An O atom (bonded to 3 Ga; 2.85 Å from the defect) at an O vacancy with one H 3.5 Å away (charge -1; as H on metal; the missing O was bonded to 2 Ga and 1 Zn; the metals nearest to the vacant site are Ga at 1.3 Å, Ga at 1.8 Å, Zn at 2.1 Å, Ga at 3.2 Å and Ga at 3.5 Å) in amorphous Ga-Zn oxide (Ga:Zn = 2:1) was studied in DFT-r2SCAN (remark: such values missed their lab check; a learned potential made the glass; metals trap two of the electrons), where its oxygen-17 quadrupolar coupling C_Q equals 6.00 MHz and its EFG asymmetry parameter η equals 0.31.
Within HSE06 on r2SCAN geometries, an O atom (bonded to 1 In and 2 Ga; 3.68 Å from the defect) at an O vacancy (charge 0; the missing O was bonded to 1 In and 2 Ga; nearest metals In at 1.7 Å, Ga at 1.8 Å, Ga at 2.6 Å, Ga at 3.1 Å and In at 3.8 Å) in a-InGaZnO (In:Ga:Zn = 3:2:1) (remark: such values missed their lab check; a learned potential made the glass) is found to have an oxygen-17 quadrupolar coupling C_Q of 5.40 MHz.
An O atom (bonded to 2 Ga and 1 Zn; 3.07 Å from the defect) at an O vacancy (charge 0; the missing O was bonded to 3 Ga; nearest metals Ga at 1.5 Å, Ga at 1.8 Å, Ga at 2.4 Å, Zn at 3.2 Å and Ga at 3.5 Å) in Ga-Zn-O in the amorphous phase (Ga:Zn at. ratio 5:1) was studied in DFT-r2SCAN (remark: such values missed their lab check; a learned potential made the glass), where its oxygen-17 quadrupolar coupling C_Q equals 5.86 MHz and its EFG asymmetry parameter η equals 0.81.
Within DFT-r2SCAN, an O atom (bonded to 3 Ga; 2.58 Å from the defect) at an O vacancy holding two H (charge 0; as two H on metals; the missing O was bonded to 3 Ga; nearest metals Ga at 1.6 Å, Ga at 2.0 Å, Ga at 2.1 Å, Ga at 3.0 Å and Ga at 3.6 Å) in amorphous Ga2O3 (remark: such values missed their lab check; a learned potential made the glass) is found to have an oxygen-17 quadrupolar coupling C_Q of 5.34 MHz and an EFG asymmetry parameter η of 0.47.